First-principles data

Formula, Symmetry, Case, Functional, Change in volume [%]
CsNaPdI2Br4, I-4m2, at 3 GPa, r2SCAN meta-GGA, -12.05
ReMoW2Se8, "P3m1, No. 156", pressurized to 4 GPa, PBE+D3(BJ), -5.955
SiO2, P6222, at 2.5 GPa, DFT (PBE), -1.845
Al6CuIr, "P-6m2, No. 187", pressurized to 5 GPa, DFT (PBE), -4.019
ordered In0.5Al0.5N, "P-6m2, No. 187", pressurized to 4 GPa, r2SCAN meta-GGA, -2.163
Sr2TiSnO6, P4/mmm, at 16 GPa, DFT-LDA, -7.057
VNbTaN3, "P3m1, No. 156", pressurized to 4 GPa, DFT (PBEsol), -1.124
WVO5, "I4mm, No. 107", pressurized to 3 GPa, DFT (PBE), -2.256
ReMo3S8, "P-6m2, No. 187", pressurized to 1.5 GPa, PBE+D3(BJ), -2.672
ZnPb2S2Te, "I4mm, No. 107", pressurized to 3 GPa, DFT (PBE), -6.609
AlSc2P3, "P-6m2, No. 187", pressurized to 10 GPa, DFT (PBEsol), -8.111
Mo3Hf3C2N4, "P-3m1, No. 164", pressurized to 10 GPa, r2SCAN meta-GGA, -3.368